Calculated properties

compound & symmetry & functional & result \\
\hline
GaSnSbTe4 & R3m & rVV10 & average volume per atom 32.0 Å³/atom \\
Cs2MgGeCl6 & Fm-3m & HSE06 & calculated min. direct gap 4.394 eV \\